Relaxed structures from a DFT study of these cases:
- Ti on Ga's site with added H near the interface of amorphous Al2O3 on β-Ga2O3(-201)
- Ti on Ga's site near the interface of amorphous Al2O3 on β-Ga2O3(-201)

They can include metastable forms and reference structures, such as a clean host or a free molecule. Learned potentials proposed many of the starting structures, and made any amorphous part.

A periodic cell (Al48Ga59HO162Ti, net moment 2 μB), relaxed in r2SCAN:
271
Lattice="10.5862 0 0 0.3246 10.5813 0 0 0 25.3893" pbc="T T T"
Al 0.46 9.931 0.023
Ga 5.97 8.678 0.121
Ga 3.681 6.653 0.211
Ga 9.879 2.251 0.339
Ga 7.827 0.141 0.411
Ga 1.691 4.231 0.442
O 3.381 4.852 0.81
O 5.449 6.938 0.776
O 7.606 9.073 1.028
O 0.983 2.666 1.079
O 6.207 4.015 1.149
O 0.4 5.512 1.06
O 8.387 6.127 1.147
O 4.765 9.951 1.09
O 9.589 0.468 1.17
O 3.884 1.908 1.228
O 6.655 1.431 1.252
O 2.609 7.691 1.268
O 10.488 8.492 1.295
O 1.848 10.429 1.3
O 8.809 3.381 1.392
Ga 6.461 5.877 2.008
Ga 4.345 3.756 2.074
Ga 2.08 1.598 2.221
Ga 1.039 7.184 2.229
Ga 8.692 8.02 2.176
Ga 3.213 9.274 2.152
Ga 5.072 0.787 2.409
Ga 7.274 2.891 2.473
Ga 9.383 4.941 2.465
Ga 10.841 10.112 2.619
O 4.944 5.303 3.115
O 7.125 7.352 3.145
O 2.767 3.206 3.15
O 9.895 6.713 3.242
O 3.319 0.381 3.283
O 5.509 2.518 3.323
O 7.671 4.63 3.347
O 2.07 6.029 3.412
O 4.287 8.189 3.402
O 1.491 8.831 3.389
O 9.262 9.442 3.449
O 0.632 1.072 3.482
O 6.457 10.252 3.501
O 8.326 1.764 3.598
O 10.521 3.925 3.56
Ga 3.785 6.493 3.931
Ga 5.99 8.529 4.001
Ga 10.013 2.26 4.147
Ga 1.662 4.354 4.056
Ga 7.796 0.096 4.153
Ga 3.191 0.529 5.137
Ga 9.749 6.889 5.111
Ga 5.384 2.64 5.179
Ga 7.571 4.765 5.193
Ga 1.371 8.969 5.225
O 4.889 0.958 5.72
O 9.269 5.216 5.729
O 0.842 7.293 5.729
O 3.055 9.444 5.741
O 7.067 3.092 5.768
O 3.666 6.609 5.845
O 2.057 1.721 5.95
O 4.231 3.836 5.932
O 1.495 4.493 5.924
O 6.419 5.958 5.938
O 8.607 8.065 5.935
O 5.859 8.709 5.889
O 7.683 0.266 5.996
O 9.868 2.397 5.997
O 10.789 10.175 5.979
Ga 2.682 3.244 6.949
Ga 4.861 5.377 6.905
Ga 1.899 6.243 6.913
Ga 7.066 7.49 6.935
Ga 4.095 8.357 6.899
Ga 0.502 1.143 6.977
Ga 8.107 2.03 7.011
Ga 10.29 4.15 6.983
Ga 9.23 9.594 6.978
Ga 6.253 10.486 6.971
O 3.116 5.028 7.949
O 5.275 7.119 7.942
O 9.317 0.781 8.006
O 6.547 1.452 8.016
O 0.92 2.908 7.991
O 8.727 3.577 8.022
O 0.371 5.66 8.015
O 2.537 7.774 7.958
O 7.457 9.233 7.987
O 4.719 9.875 7.991
O 1.545 0.082 8.217
O 3.722 2.201 8.213
O 8.081 6.432 8.222
O 10.259 8.527 8.22
O 5.841 4.38 8.292
Ga 1.376 8.974 8.733
Ga 3.248 0.509 8.762
Ga 5.405 2.658 8.789
Ga 7.572 4.767 8.804
Ga 9.783 6.846 8.793
Ga 5.174 7.399 9.743
Ga 0.772 3.042 9.845
Ga 2.833 5.157 9.75
Ga 7.355 9.383 9.845
Ga 9.194 0.918 9.855
O 0.298 1.367 10.426
O 2.479 3.485 10.4
O 6.848 7.701 10.419
O 9.033 9.822 10.433
O 4.526 5.739 10.546
O 5.867 0.004 10.62
O 3.123 0.673 10.631
O 10.204 4.238 10.641
O 1.759 6.319 10.646
O 4.024 8.504 10.614
O 1.226 9.131 10.608
O 8.041 2.115 10.653
O 5.311 2.803 10.672
O 7.446 4.885 10.691
O 9.64 6.997 10.669
H 4.159 6.126 11.392
Ga 1.353 0.319 11.64
Ga 3.534 2.425 11.647
Ga 6.499 1.51 11.654
Ga 8.687 3.644 11.671
Ga 0.223 5.76 11.709
Ga 7.881 6.636 11.698
Ti 2.401 7.923 11.659
Ga 10.052 8.745 11.675
Ga 4.65 10.026 11.653
Ga 5.789 4.441 11.779
O 10.719 10.277 12.648
O 4.749 1.191 12.724
O 1.997 1.837 12.652
O 4.144 3.973 12.656
O 6.311 6.061 12.693
O 8.508 8.169 12.678
O 2.91 9.678 12.69
O 6.964 3.275 12.789
O 9.105 5.406 12.786
O 0.64 7.512 12.807
O 7.528 0.445 12.86
O 9.723 2.577 12.859
O 1.303 4.688 12.87
O 3.541 6.77 12.852
O 5.679 8.914 12.854
Ga 9.229 0.895 13.37
Ga 0.824 3.01 13.416
Ga 7.365 9.356 13.437
Ga 2.968 5.116 13.495
Ga 5.197 7.275 13.508
Al 4.671 1.223 14.528
Al 2.793 9.767 14.455
Al 6.906 3.374 14.59
Al 9.136 5.5 14.61
Al 0.55 7.648 14.616
O 6.296 1.758 15.025
O 4.455 10.168 14.959
O 8.56 3.88 15.102
O 0.187 5.976 15.129
O 2.17 8.245 15.144
O 1.294 0.273 15.159
O 9.087 0.988 15.205
O 0.752 2.947 15.248
O 5.677 4.537 15.228
O 2.9 5.078 15.293
O 8.006 6.682 15.324
O 5.32 7.372 15.341
O 7.26 9.491 15.277
O 3.53 2.327 15.361
O 9.984 8.764 15.412
Al 1.861 1.736 16.032
Al 6.437 6.081 15.96
Al 7.307 0.676 16.136
Al 4.074 3.903 16.122
Al 9.645 2.743 16.238
Al 5.562 9.064 16.185
Al 10.498 10.365 16.191
Al 8.461 8.298 16.445
Al 1.351 5.154 16.462
Al 2.341 8.314 16.964
O 5.648 0.126 17.084
O 0.109 1.387 17.141
O 7.97 2.265 17.075
O 10.473 4.184 17.207
O 8.724 10.202 17.249
O 1.505 6.787 17.342
O 6.744 8.068 17.346
O 3.947 9.053 17.262
O 2.645 4.163 17.437
O 6.94 5.241 17.417
O 1.046 9.468 17.451
O 2.61 1.044 17.559
O 5.094 3.514 17.679
O 9.313 7.188 17.711
Al 4.092 0.143 17.932
Al 6.977 3.4 18.117
Al 1.08 0.433 18.299
Al 8.224 5.934 18.383
Al 3.805 4.107 18.737
Al 0.333 7.416 18.7
Al 7.791 0.528 18.836
Al 10.219 4.095 18.939
O 8.466 4.243 19.009
Al 6.624 8.26 19.124
O 6.623 1.903 19.178
O 10.705 5.741 19.562
O 2.099 7.897 19.621
O 4.365 0.438 19.676
O 4.17 5.557 19.661
O 7.484 6.799 19.731
O 4.918 8.334 19.71
O 7.543 9.622 19.713
O 9.15 0.68 19.89
O 0.471 2.86 19.863
O 10.298 8.579 19.924
O 1.173 0.161 19.963
O 3.485 2.929 20.01
Al 3.604 7.17 20.118
Al 5.211 2.058 20.287
Al 1.94 3.058 20.833
Al 4.411 9.704 20.803
Al 10.531 1.263 20.91
Al 1.228 9.093 20.859
Al 9.057 9.595 20.875
O 5.814 3.714 20.964
Al 5.03 5.292 21.341
Al 0.328 5.816 21.313
Al 7.988 6.488 21.406
O 1.665 4.652 21.673
O 9.243 5.231 21.838
O 4.089 6.854 21.8
O 2.914 9.414 21.77
O 8.646 8.026 21.93
O 10.601 10.229 21.923
O 5.396 1.468 21.979
O 1.573 1.81 21.961
O 0.906 7.323 21.999
O 6.407 6.23 22.08
O 5.55 9.307 22.081
O 9.498 2.202 22.231
O 8.145 10.549 22.31
Al 6.163 0.061 22.745
Al 5.61 3.129 22.765
O 4.29 4.399 22.763
Al 5.484 7.635 22.83
Al 8.893 3.726 22.895
Al 9.258 0.641 23.216
Al 2.651 4.75 23.176
O 7.196 3.698 23.486
Al 3.103 9.402 23.562
Al 1.74 1.709 23.686
Al 0.98 7.364 23.735
Al 8.626 8.279 23.682
O 6.917 7.953 23.992
O 3.059 0.523 24.099
O 2.065 3.396 24.152
O 2.194 6.127 24.208
O 9.867 7.029 24.234
O 4.268 8.152 24.183
O 1.524 8.947 24.257
O 0.237 1.018 24.355
O 5.276 2.412 24.406
O 9.761 4.135 24.4
O 9.411 9.72 24.398
O 6.206 10.491 24.498
O 8.261 1.662 24.665
Al 4.495 0.964 25.142
Al 6.826 2.875 25.146
Al 9.583 5.644 25.289

A periodic cell (Al48Ga59HO162Ti, charge -2), relaxed in r2SCAN:
271
Lattice="10.5862 0 0 0.3246 10.5813 0 0 0 25.3893" pbc="T T T"
Al 0.469 9.917 0.03
Ga 5.973 8.669 0.122
Ga 3.686 6.635 0.222
Ga 9.883 2.233 0.348
Ga 7.834 0.134 0.414
Ga 1.697 4.213 0.455
O 3.392 4.832 0.793
O 5.458 6.924 0.757
O 0.414 5.5 1.048
O 7.62 9.057 1.006
O 0.991 2.641 1.063
O 6.208 4.004 1.141
O 8.397 6.119 1.138
O 4.771 9.94 1.078
O 9.596 0.454 1.163
O 6.659 1.425 1.234
O 3.888 1.892 1.221
O 2.609 7.684 1.256
O 10.498 8.483 1.288
O 1.853 10.413 1.295
O 8.8 3.374 1.367
Ga 6.461 5.865 2.012
Ga 4.348 3.743 2.08
Ga 2.083 1.58 2.227
Ga 1.047 7.172 2.242
Ga 8.696 8.008 2.181
Ga 3.217 9.256 2.164
Ga 5.069 0.774 2.419
Ga 7.273 2.88 2.479
Ga 9.38 4.933 2.473
Ga 10.847 10.094 2.63
O 2.763 3.195 3.132
O 4.943 5.292 3.105
O 7.124 7.345 3.13
O 9.901 6.701 3.241
O 3.32 0.364 3.284
O 5.508 2.503 3.32
O 7.665 4.619 3.336
O 2.084 6.007 3.4
O 4.297 8.164 3.391
O 1.498 8.814 3.395
O 9.26 9.431 3.437
O 0.635 1.059 3.474
O 10.531 3.9 3.534
O 6.466 10.232 3.486
O 8.34 1.738 3.57
Ga 3.793 6.473 3.962
Ga 5.993 8.512 4.018
Ga 1.667 4.339 4.067
Ga 7.798 0.082 4.163
Ga 10.016 2.245 4.155
Ga 9.753 6.86 5.129
Ga 3.19 0.51 5.152
Ga 5.372 2.631 5.191
Ga 7.548 4.749 5.196
Ga 1.382 8.935 5.247
O 4.896 0.936 5.712
O 7.081 3.051 5.727
O 9.26 5.175 5.696
O 0.856 7.254 5.724
O 3.073 9.415 5.735
O 4.21 3.824 5.927
O 1.485 4.462 5.925
O 6.4 5.951 5.923
O 3.664 6.592 5.86
O 8.609 8.041 5.944
O 5.865 8.702 5.897
O 7.688 0.243 5.999
O 2.056 1.695 5.97
O 9.869 2.365 5.997
O 10.789 10.146 5.978
Ga 4.844 5.362 6.938
Ga 4.099 8.336 6.933
Ga 0.504 1.107 6.997
Ga 8.096 2.006 7.017
Ga 2.671 3.242 6.98
Ga 10.278 4.115 6.971
Ga 1.894 6.213 6.959
Ga 7.059 7.465 6.953
Ga 9.237 9.565 6.996
Ga 6.252 10.461 6.979
O 2.537 7.769 7.948
O 9.316 0.755 8.011
O 6.539 1.419 8.019
O 0.915 2.876 7.999
O 8.729 3.544 8.016
O 3.095 5.011 7.987
O 0.319 5.634 7.959
O 5.291 7.11 7.956
O 7.462 9.213 7.995
O 4.713 9.865 7.998
O 1.53 0.03 8.237
O 3.706 2.179 8.224
O 5.913 4.28 8.162
O 8.086 6.408 8.225
O 10.267 8.5 8.242
Ga 3.23 0.487 8.764
Ga 5.393 2.635 8.792
Ga 7.576 4.74 8.802
Ga 9.794 6.816 8.814
Ga 1.383 8.914 8.806
Ga 5.207 7.206 9.814
Ga 9.195 0.906 9.862
Ga 0.785 3.035 9.852
Ga 2.917 5.219 9.874
Ga 7.341 9.365 9.851
O 4.726 5.504 10.3
O 1.54 6.437 10.34
O 0.302 1.352 10.437
O 2.464 3.514 10.441
O 6.858 7.691 10.444
O 9.027 9.811 10.445
O 3.118 0.611 10.634
O 8.021 2.096 10.642
O 10.169 4.215 10.613
O 6.166 10.551 10.634
O 5.276 2.757 10.667
O 7.448 4.885 10.681
O 9.592 6.991 10.688
O 4.014 8.317 10.704
O 1.261 9.074 10.666
Ga 1.363 0.255 11.635
Ga 6.462 1.514 11.644
Ga 0.194 5.737 11.63
Ga 3.523 2.436 11.674
Ga 8.634 3.641 11.657
Ga 5.681 4.529 11.684
H 3.072 6.02 11.669
Ga 7.87 6.64 11.72
Ti 2.478 7.665 11.71
Ga 10.083 8.737 11.667
Ga 4.621 9.97 11.653
O 1.984 1.82 12.647
O 4.723 1.178 12.731
O 6.918 3.301 12.743
O 4.139 3.981 12.704
O 6.28 6.085 12.703
O 8.539 8.171 12.711
O 2.883 9.619 12.682
O 10.711 10.274 12.663
O 1.257 4.726 12.84
O 9.087 5.412 12.783
O 0.685 7.515 12.808
O 7.521 0.474 12.862
O 9.707 2.601 12.851
O 5.706 8.943 12.866
Ga 9.231 0.915 13.347
Ga 0.829 3.033 13.378
Ga 2.967 5.263 13.377
O 3.432 7.106 13.376
Ga 7.392 9.375 13.428
Ga 5.214 7.316 13.543
Al 2.791 9.714 14.446
Al 4.663 1.203 14.524
Al 6.876 3.381 14.529
Al 9.132 5.495 14.594
Al 0.54 7.653 14.616
O 6.289 1.765 15.017
O 4.446 10.146 14.972
O 8.531 3.88 15.091
O 10.758 5.985 15.132
O 1.297 0.251 15.156
O 9.085 0.994 15.195
O 0.732 2.922 15.215
O 5.669 4.536 15.223
O 2.844 5.022 15.214
O 2.099 8.28 15.228
O 8.015 6.673 15.339
O 7.267 9.506 15.279
O 3.525 2.302 15.365
O 5.376 7.384 15.393
O 9.967 8.767 15.417
Al 6.445 6.053 15.94
Al 1.855 1.724 16.001
Al 7.311 0.683 16.119
Al 4.045 3.912 16.062
Al 9.642 2.737 16.204
Al 5.572 9.066 16.2
Al 10.509 10.366 16.171
Al 1.364 5.166 16.419
Al 8.455 8.31 16.443
Al 2.327 8.327 17.004
O 5.642 0.143 17.082
O 0.104 1.39 17.129
O 7.977 2.261 17.079
O 10.486 4.181 17.183
O 8.724 10.217 17.25
O 3.942 9.061 17.29
O 2.662 4.196 17.415
O 6.923 5.253 17.426
O 1.505 6.782 17.36
O 6.775 8.114 17.377
O 1.022 9.474 17.481
O 2.596 1.055 17.556
O 5.098 3.504 17.657
O 9.313 7.193 17.716
Al 4.083 0.158 17.92
Al 6.972 3.404 18.093
Al 1.067 0.448 18.295
Al 8.215 5.945 18.378
Al 3.82 4.116 18.707
Al 0.325 7.417 18.692
Al 7.807 0.547 18.818
Al 10.228 4.104 18.912
O 8.475 4.254 18.991
Al 6.643 8.284 19.137
O 6.632 1.915 19.178
O 10.712 5.743 19.561
O 2.116 7.912 19.619
O 4.365 0.448 19.67
O 4.184 5.561 19.65
O 7.492 6.812 19.736
O 4.934 8.341 19.715
O 7.558 9.647 19.723
O 9.166 0.694 19.879
O 0.479 2.872 19.852
O 10.306 8.582 19.927
O 1.182 0.174 19.962
O 3.493 2.945 19.993
Al 3.62 7.176 20.106
Al 5.217 2.067 20.277
Al 1.949 3.068 20.82
Al 4.419 9.714 20.797
Al 10.54 1.274 20.908
Al 1.239 9.102 20.852
Al 9.066 9.61 20.874
O 5.821 3.718 20.965
Al 5.034 5.294 21.336
Al 0.334 5.816 21.309
Al 7.994 6.496 21.408
O 1.673 4.655 21.669
O 9.246 5.235 21.831
O 4.097 6.857 21.789
O 2.923 9.423 21.767
O 8.652 8.034 21.933
O 10.61 10.237 21.916
O 5.4 1.47 21.968
O 1.584 1.822 21.954
O 0.912 7.324 21.993
O 6.412 6.231 22.076
O 5.566 9.311 22.067
O 9.508 2.207 22.225
O 8.155 10.565 22.301
Al 6.172 0.067 22.738
Al 5.616 3.128 22.765
O 4.293 4.398 22.756
Al 5.489 7.642 22.826
Al 8.899 3.727 22.892
Al 9.267 0.644 23.22
Al 2.654 4.746 23.178
O 7.203 3.693 23.481
Al 3.11 9.405 23.561
Al 1.747 1.709 23.682
Al 0.989 7.361 23.731
Al 8.634 8.271 23.69
O 6.923 7.95 23.983
O 3.068 0.525 24.091
O 2.069 3.393 24.148
O 2.206 6.131 24.192
O 9.876 7.023 24.229
O 4.279 8.162 24.168
O 1.53 8.946 24.247
O 0.245 1.01 24.344
O 5.287 2.404 24.399
O 9.771 4.14 24.383
O 9.423 9.713 24.386
O 6.212 10.487 24.484
O 8.272 1.651 24.651
Al 4.507 0.954 25.146
Al 6.836 2.867 25.154
Al 9.597 5.636 25.291

A periodic cell (Al48Ga59HO162Ti, charge -1, net moment 1 μB), relaxed in r2SCAN:
271
Lattice="10.5862 0 0 0.3246 10.5813 0 0 0 25.3893" pbc="T T T"
Al 0.469 9.925 0.034
Ga 5.975 8.671 0.129
Ga 3.683 6.647 0.225
Ga 7.837 0.134 0.423
Ga 9.884 2.244 0.352
Ga 1.696 4.224 0.452
O 3.388 4.842 0.819
O 5.456 6.927 0.781
O 7.617 9.062 1.03
O 0.992 2.655 1.082
O 0.408 5.505 1.072
O 4.771 9.94 1.104
O 9.601 0.458 1.179
O 3.889 1.897 1.238
O 6.208 4.006 1.159
O 8.395 6.123 1.164
O 6.658 1.423 1.262
O 2.613 7.684 1.283
O 10.496 8.481 1.312
O 1.857 10.416 1.314
O 8.811 3.377 1.401
Ga 6.462 5.869 2.026
Ga 4.349 3.747 2.089
Ga 2.085 1.585 2.233
Ga 8.698 8.011 2.193
Ga 3.22 9.261 2.178
Ga 1.047 7.174 2.259
Ga 5.074 0.778 2.428
Ga 7.275 2.882 2.489
Ga 9.384 4.935 2.489
Ga 10.85 10.096 2.636
O 4.944 5.295 3.125
O 2.77 3.195 3.154
O 7.126 7.348 3.15
O 3.323 0.372 3.299
O 5.507 2.511 3.335
O 9.902 6.702 3.263
O 7.662 4.624 3.35
O 2.088 6.007 3.414
O 4.302 8.166 3.407
O 1.498 8.818 3.412
O 0.638 1.062 3.486
O 10.537 3.902 3.55
O 9.263 9.435 3.452
O 6.47 10.236 3.5
O 8.342 1.741 3.584
Ga 3.793 6.478 3.968
Ga 5.996 8.52 4.024
Ga 1.671 4.339 4.074
Ga 7.802 0.086 4.169
Ga 10.019 2.247 4.156
Ga 3.193 0.517 5.164
Ga 5.372 2.639 5.205
Ga 7.544 4.752 5.208
Ga 9.763 6.857 5.151
Ga 1.389 8.937 5.265
O 4.904 0.94 5.704
O 7.085 3.05 5.722
O 9.262 5.168 5.682
O 0.87 7.25 5.719
O 3.084 9.416 5.726
O 4.215 3.833 5.938
O 1.499 4.458 5.923
O 6.404 5.954 5.933
O 3.675 6.593 5.858
O 8.615 8.042 5.945
O 5.878 8.702 5.895
O 7.695 0.242 6.002
O 2.062 1.702 5.975
O 9.874 2.363 5.996
O 10.794 10.148 5.985
Ga 4.108 8.342 6.932
Ga 0.51 1.11 7.008
Ga 8.098 2.007 7.021
Ga 2.673 3.256 7.003
Ga 10.275 4.109 6.965
Ga 4.841 5.371 6.963
Ga 1.899 6.211 6.974
Ga 7.071 7.464 6.97
Ga 9.244 9.562 7.013
Ga 6.26 10.467 6.978
O 0.304 5.633 7.91
O 5.3 7.12 7.95
O 2.538 7.784 7.923
O 9.318 0.759 8.012
O 6.536 1.431 8.002
O 0.914 2.879 7.998
O 8.724 3.549 7.999
O 3.096 5.027 8.005
O 7.468 9.218 7.994
O 4.716 9.882 7.969
O 5.928 4.279 8.147
O 1.543 0.024 8.222
O 3.72 2.175 8.203
O 8.117 6.404 8.213
O 10.281 8.488 8.23
Ga 3.235 0.49 8.763
Ga 5.395 2.645 8.791
Ga 7.583 4.751 8.803
Ga 9.832 6.804 8.843
Ga 1.389 8.912 8.814
Ga 5.21 7.224 9.819
Ga 9.204 0.91 9.874
Ga 0.788 3.05 9.861
Ga 2.898 5.27 9.946
Ga 7.352 9.366 9.862
O 1.434 6.45 10.238
O 4.746 5.519 10.28
O 0.313 1.357 10.416
O 2.474 3.517 10.41
O 6.873 7.689 10.418
O 9.04 9.81 10.429
O 3.125 0.64 10.615
O 8.022 2.103 10.622
O 5.282 2.763 10.648
O 10.158 4.224 10.593
O 4.052 8.393 10.612
O 6.18 10.568 10.608
O 7.447 4.879 10.665
O 9.553 6.998 10.685
O 1.249 9.095 10.658
Ga 1.368 0.258 11.632
Ga 6.465 1.524 11.643
Ga 0.193 5.759 11.634
H 2.924 5.883 11.634
Ga 4.627 9.968 11.624
Ga 3.522 2.439 11.66
Ga 8.636 3.648 11.657
Ga 5.677 4.537 11.672
Ga 7.867 6.644 11.718
Ti 2.476 7.681 11.665
Ga 10.079 8.73 11.678
O 1.981 1.825 12.628
O 4.731 1.182 12.712
O 6.916 3.297 12.728
O 4.142 3.972 12.685
O 6.287 6.085 12.686
O 8.523 8.181 12.7
O 2.901 9.641 12.656
O 10.712 10.274 12.653
O 7.526 0.472 12.843
O 9.706 2.586 12.83
O 1.225 4.707 12.839
O 9.069 5.397 12.772
O 0.621 7.477 12.787
O 5.712 8.942 12.843
Ga 9.23 0.907 13.349
Ga 2.948 5.256 13.34
O 3.466 7.077 13.291
Ga 0.819 3.021 13.38
Ga 7.384 9.383 13.428
Ga 5.224 7.317 13.532
Al 2.796 9.709 14.42
Al 4.664 1.199 14.509
Al 6.876 3.375 14.519
Al 9.13 5.484 14.587
Al 0.531 7.639 14.595
O 6.291 1.757 15.004
O 4.451 10.14 14.956
O 1.302 0.238 15.148
O 8.532 3.866 15.081
O 10.753 5.976 15.129
O 9.085 0.984 15.191
O 0.727 2.902 15.211
O 5.67 4.533 15.209
O 2.837 5.016 15.183
O 2.105 8.262 15.186
O 8.016 6.667 15.329
O 7.267 9.504 15.274
O 3.525 2.296 15.352
O 5.378 7.381 15.379
O 9.969 8.76 15.407
Al 6.445 6.049 15.932
Al 1.859 1.711 15.993
Al 4.041 3.913 16.042
Al 7.309 0.678 16.118
Al 9.644 2.728 16.204
Al 5.572 9.062 16.192
Al 10.508 10.356 16.168
Al 1.366 5.165 16.407
Al 8.458 8.302 16.439
Al 2.331 8.319 16.967
O 5.642 0.138 17.08
O 0.104 1.374 17.126
O 7.976 2.252 17.078
O 10.492 4.17 17.179
O 8.724 10.21 17.249
O 3.941 9.055 17.278
O 2.672 4.204 17.398
O 6.926 5.25 17.418
O 1.512 6.782 17.351
O 6.773 8.108 17.371
O 1.028 9.458 17.473
O 2.598 1.048 17.552
O 5.101 3.502 17.648
O 9.315 7.191 17.714
Al 4.085 0.152 17.919
Al 6.971 3.401 18.085
Al 1.073 0.433 18.288
Al 8.214 5.944 18.373
Al 3.825 4.116 18.696
Al 0.332 7.42 18.686
Al 7.802 0.545 18.816
Al 10.228 4.103 18.907
O 8.475 4.253 18.988
Al 6.641 8.28 19.131
O 6.628 1.916 19.179
O 10.713 5.742 19.559
O 2.11 7.902 19.637
O 4.362 0.444 19.674
O 4.186 5.555 19.657
O 7.491 6.807 19.735
O 4.933 8.337 19.723
O 7.551 9.644 19.727
O 9.152 0.691 19.894
O 0.472 2.873 19.86
O 10.304 8.579 19.932
O 1.173 0.172 19.96
O 3.494 2.946 19.988
Al 3.618 7.169 20.109
Al 5.215 2.063 20.28
Al 1.95 3.067 20.816
Al 4.414 9.71 20.8
Al 10.536 1.274 20.904
Al 1.237 9.101 20.851
Al 9.062 9.607 20.871
O 5.82 3.713 20.981
Al 5.034 5.291 21.34
Al 0.334 5.815 21.305
Al 7.994 6.493 21.405
O 1.672 4.653 21.675
O 9.247 5.234 21.844
O 4.093 6.854 21.8
O 2.918 9.424 21.777
O 8.649 8.031 21.937
O 10.607 10.239 21.925
O 5.396 1.468 21.98
O 1.587 1.824 21.957
O 0.907 7.315 22.01
O 6.413 6.231 22.083
O 5.548 9.311 22.09
O 9.507 2.207 22.242
O 8.149 10.553 22.325
Al 6.165 0.064 22.749
Al 5.615 3.128 22.769
O 4.295 4.402 22.774
Al 5.486 7.635 22.829
Al 8.899 3.731 22.901
Al 9.269 0.64 23.22
Al 2.653 4.75 23.177
O 7.202 3.694 23.498
Al 3.108 9.401 23.565
Al 1.746 1.711 23.682
Al 0.983 7.359 23.741
Al 8.631 8.279 23.687
O 6.92 7.951 23.997
O 3.062 0.522 24.107
O 2.067 3.397 24.157
O 2.2 6.124 24.219
O 9.87 7.029 24.249
O 4.272 8.148 24.191
O 1.53 8.942 24.267
O 0.246 1.016 24.361
O 5.282 2.406 24.413
O 9.764 4.137 24.41
O 9.421 9.716 24.405
O 6.207 10.487 24.505
O 8.268 1.658 24.68
Al 4.5 0.959 25.152
Al 6.831 2.87 25.157
Al 9.592 5.643 25.306
